Computed values

Formula	Symmetry	Method	Result
LaIr3Ga4	P4/mmm	r²SCAN	total DOS at the Fermi energy calculated with SOC 0.61 per eV per atom
Rb<sub>2</sub>(NH<sub>3</sub>)<sub>2</sub>C<sub>2</sub>	C2/m, monoclinic	r²SCAN shifted to the HSE06 gap	refractive index along the b axis at 589 nm 1.64; refractive index at 589 nm for light polarized at 12° to a 1.69; n (λ = 589 nm, E at 22° to c) 1.74
rubidium copper cobalt chloride (Rb<sub>2</sub>CuCoCl<sub>6</sub>)	C2/m, monoclinic	r²SCAN+U shifted to the HSE06 gap	static refractive index n(0) 1.96; optical permittivity ε<sub>opt</sub> 3.86; index of refraction n for 589 nm light 2.23; birefringence Δn at long wavelengths 0.197; birefringence (λ = 589 nm) 0.393; threshold energy for direct absorption of 1 per micrometer 2.38 eV
Sc<sub>2</sub>Ru<sub>3</sub>Ga<sub>3</sub> intermetallic	Pmmm, orthorhombic	r²SCAN	σ<sub>abs</sub>/V for a small spherical nanoparticle in water at λ = 400–700 nm 13 μm²/μm³; σ<sub>abs</sub>/V for a small spherical nanoparticle in water at λ = 700–1350 nm 5.5 μm²/μm³